Calculated properties

r²SCAN run on RuRhZnSi (F-43m) finished: Si 3p PDOS per atom integrated over occupied states = 2.8, mean energy of the filled silicon 3p states measured from the Fermi level = -4.72 eV
r²SCAN+rVV10 run on NiS₂Se₄V₂ (C2/m) finished: absorptive part of the interband relative permittivity at 3 eV = 13, absorptive part of the interband relative permittivity at 5 eV = 8.5
r²SCAN+rVV10 run on Br₆I₂LiRb (P1) finished: Drude plasma frequency = 3.18 eV, RMS Fermi velocity = 11.6 ×10⁵ m/s, bulk resistivity × electron mean free path = 56.2 ×10⁻¹⁶ Ω m², lowest Drude plasma frequency = 0.02 eV, max. plasma freq. = 5.51 eV, resistivity × MFP along the best axis = 18.8 ×10⁻¹⁶ Ω m²
r²SCAN run on Y2CuN (Cmcm) finished: unscreened plasma energy of the conduction electrons = 2.49 eV, smallest principal value of unscreened ħω_p = 1.72 eV, lowest volume plasmon energy E_p = 13.00 eV, absorptance averaged over the solar spectrum in the opaque limit = 57 %, daylight transmission at 10 nm thickness = 42 %, width of the hyperbolic region = 0.00 eV
r²SCAN run on CuMgS₃Sc (P2₁/m) finished: ∂E_g/∂p = -11.4 meV/GPa, calculated band gap volume deformation potential = 0.82 eV, calculated a_V (lowest direct gap) = 0.77 eV, B = 71.8 GPa
r²SCAN run on Ag₂Ca₂Zn₃ (C2/m) finished: width of the hyperbolic region = 0.00 eV, absorptive part ε_2 of the interband dielectric function averaged from 800 to 2500 nm = 44
r²SCAN run on Sm2UN4 (Pbam) finished: CBM effective mass = 2.70 m_e
r²SCAN+rVV10 run on NaInGeS4 (Cmcm) finished: nearest-neighbour bond length d(Ge–S) = 2.21 Å, nearest-neighbour bond length d(In–S) = 2.46 Å, nearest-neighbour bond length d(Na–S) = 2.82 Å
r²SCAN run on Sr6Ag3Ge5 (Cm) finished: enthalpy of formation = -0.6 eV/atom
r²SCAN run on Ag₂BaO₂ (I4₁/amd) finished: m_e* in the ab plane = 2.1 m_e, electron effective mass along c = 0.38 m_e
r²SCAN run on Au₄Cu₂Zn₃ (C2/m) finished: D(E_F) = 0.27 per eV per atom
HSE run on Cu₂NaNbS₄ (Ama2) finished: calculated band gap E_g = 2.7 eV
HSE run on Cl₅CsCuTl₂ (I4/mcm) finished: calculated band gap E_g = 1.0 eV
r²SCAN + SOC run on N₉OSi₅Y₃ (Pbcm) finished: valence-band spin splitting = 0.00 meV, valence-band linear Rashba/Dresselhaus spin-splitting coefficient = 0.00 eV Å, conduction-electron spin splitting = 0.00 meV, conduction-band spin-splitting coefficient α = 0.00 eV Å
r²SCAN+rVV10 run on ClLa₂Os₂ (P6₃/mmc) finished: absorptive part of the interband relative permittivity at 3 eV = 10, absorptive part of the interband relative permittivity at 5 eV = 8.8
r²SCAN run on IrLa₃Rh₂ (C2/m) finished: Re(ε) at 633 nm = 8.8, ε_2 at 633 nm = 14